DFT results

r²SCAN+SOC predicts that the Hg(In) defect in La4RhIn (C2/c) (1/4 substitution) (remark: doubtful: it includes the strain energy of another functional's geometry) has a substitution energy of 0.01 eV.
MS0 predicts that the Ga(Al) defect in Pt4Pd3Al (C2/m) (1/4 substitution) (remark: doubtful: it includes the strain energy of another functional's geometry) has a substitution energy of 1.22 eV.
HSE06 gives the Bi(Si) defect (site 9 of 10) in Sn3GeSi10 (Cm) (1/50 substitution) a substitution energy of 1.50 eV.
LDA predicts that the Sb(Se) defect in Cd4AsSe2I (I-42m) (1/8 substitution) (remark: doubtful: it includes the strain energy of another functional's geometry) has a substitution energy of 2.05 eV.
MACE-MPA-0 (machine-learned potential) gives S substituting for P in In3NP2 (I-4m2) (1 in 10) a substitution energy of -0.63 eV.
GAM gives the S(Se) defect in Hf6PtSe2 (P31m) (1/12 substitution) (remark: doubtful: it includes the strain energy of another functional's geometry) a substitution energy of -0.09 eV.
OFR2 gives the Au(Ag) defect in LaPd4Ag2 (I4/mmm) (1/8 substitution) (remark: doubtful: it includes the strain energy of another functional's geometry) a substitution energy of -0.36 eV.
LDA predicts that Si substituting for Al in Ga3AlPAs3 (Pmm2) (1 in 4) (remark: doubtful: it includes the strain energy of another functional's geometry) has a substitution energy of 1.86 eV.
MACE-MPA-0 (machine-learned potential) predicts that the Sb(Te) defect in CuCo2Te4 (I41/amd) (1/16 substitution) has a substitution energy of 0.36 eV.
PET-OMat-S (machine-learned potential) gives As substituting for Sn in Ba2SnBiO6 (Fm-3m) (1 in 4) a substitution energy of 0.57 eV.
r²SCAN+rVV10 gives the Br(I) defect (next to 2 Cd) in CdZnI4 (P-4m2) (1/16 substitution) (remark: doubtful: it includes the strain energy of another functional's geometry) a substitution energy of -0.33 eV.
PBEsol predicts that Na substituting for In in CuAu-ordered CuInS2 (P-4m2) (1 in 8) has a substitution energy of 0.42 eV.
HSE06 predicts that the Sn(Ga) defect (site 1 of 5) in Ga5AlP3As3 (P3m1) (1/15 substitution) (remark: doubtful) has a substitution energy of 2.14 eV.
rev-vdW-DF2 gives the S(As) defect in BaCu4As2 (R-3m) (1/8 substitution) (remark: doubtful: it includes the strain energy of another functional's geometry) a substitution energy of -0.56 eV.
PET-OMat-S+D3(BJ) (machine-learned potential) gives the Si(As) defect (site 6 of 6) in InGa3Al2As6 (P1) (1/12 substitution) a substitution energy of 1.54 eV.
r2SCAN predicts that Ge substituting for Si in Pd13Si2 (P-1) (1 in 4) has a substitution energy of 0.64 eV.